Calculations on a C atom (in a molecule with no bond to the surface; bonded to 2 H, N and C; one of 2 alike) of intact adsorbed ethylenediamine on α-cristobalite SiO₂(101) with 4.9 Q³ silanols/nm² (coverage 0.61 per nm²) with PBEsol ΔSCF on r2SCAN+rVV10 geometries (remark: its lab check passed, but had no case like this) yield a C 1s binding energy (referenced to the vacuum level of the adsorbate-free surface, calibrated to one measured line) of 291.90 eV.